First-principles data

- bare W(110) surface, pyridine adsorbed, 1.13 nm² periodic slab, gas held at 10 Pa: transition-state theory on r2SCAN+rVV10 log10(θ) at adsorption-desorption equilibrium for the intact molecule, 250 °C, reactions ignored 0.0